## Ba2PdAu3In4 [P-4m2]
r2SCAN results
ΔEf: -0.66 eV/atom

## NaBa2LaF8 [#119]
r2SCAN shifted to the HSE06 gap results
long-wavelength refractive index: 1.49
high-frequency dielectric constant: 2.22
optical constant n at 589 nm: 1.50
birefringence in the long-wavelength limit: 0.002
refractive-index anisotropy at 589 nm: 0.003
Abbe number: 89

## ZrMo [P4/nmm]
r2SCAN results
⟨q_Bader⟩(Zr): 0.64 e
⟨q_Bader⟩(Mo): -0.61 e

## C12H16B2CaO6 [#2]
r2SCAN+rVV10 results
Pugh ratio (K/G): 2.32
compressional wave velocity: 4.16 km/s
shear wave velocity: 2.18 km/s
average elastic wave velocity vm: 2.43 km/s
Debye temperature θD: 348 K
minimal lattice thermal conductivity (k_min): 1.1 W/(m·K)

## Sc3CuGa3 [#12]
r2SCAN results
interband part of Im ε(ω) at a photon energy of 3 eV: 9.3
interband part of Im ε(ω) at a photon energy of 5 eV: 11

## Sr2B5O9Cl [Pnn2]
r2SCAN results
⟨q_Bader⟩(Sr): 1.68 e
⟨q_Bader⟩(B): 2.43 e
⟨q_Bader⟩(O): -1.64 e
⟨q_Bader⟩(Cl): -0.82 e

## Li2CrV3O8 [C2/c]
HSE06 results
calculated electronic band gap: 1.55 eV

## MgNi2PdN [#123]
r2SCAN results
width of the hyperbolic frequency range: 0.00 eV
absorptive part ε2 of the interband dielectric function averaged from 800 to 2500 nm: 23

## Ag2Au5Zn [#139]
r2SCAN results
n(Ag 4d) per atom summed over filled states: 9.9
occupied Ag 4d band center relative to the Fermi level: -4.60 eV
n(Au 5d) per atom summed over filled states: 9.8
occupied Au 5d band center relative to the Fermi level: -4.57 eV
n(Zn 3d) per atom summed over filled states: 10
occupied Zn 3d band center relative to the Fermi level: -7.79 eV

## Sc5Si3 [#140]
r2SCAN results
Drude plasma frequency: 2.03 eV
√⟨v_F²⟩: 1.87 ×10⁵ m/s
ρ0 × λ: 25.2 ×10⁻¹⁶ Ω m²
minimum plasma energy ħω_p: 1.75 eV
maximum Drude plasma frequency: 2.15 eV
resistivity scaling figure of merit ρλ for the best axis: 22.6 ×10⁻¹⁶ Ω m²

## Y3Ag2Sn [#65]
r2SCAN results
spectral reflectance R(λ) at 450 nm: 43 %
spectral reflectance R(λ) at 550 nm: 49 %
spectral reflectance R(λ) at 633 nm: 48 %
spectral reflectance R(λ) at 650 nm: 48 %

## AgCrF6 [#2]
r2SCAN+U+rVV10 results
elastic stiffness C45: -1.8 GPa
elastic stiffness C46: -8.9 GPa
elastic stiffness C56: -15.5 GPa